DFT results

Q: What does HSE06@PBE give for Cd4SeTe3 [Pm]?
A: The computed min. direct gap is 1.212 eV.

Q: What does PBE+U give for Rb3CrF6 (rubidium chromium fluoride) [#225]?
A: The largest atomic spin magnetic moment is 2.910 μ_B.

Q: What does MACE-MPA-0+D3(BJ) (machine-learned potential) give for alpha-Zn3P2 [#137] (-3% axial strain along [110] at fixed cross-section)?
A: The energy relative to the unstrained structure is 5.330 meV/atom and the uniaxial stress (tension positive) is -3.217 GPa.

Q: What does DFT (LDA) give for HfVN2 [P-6m2]?
A: The enthalpy of formation is -1.67 eV per atom.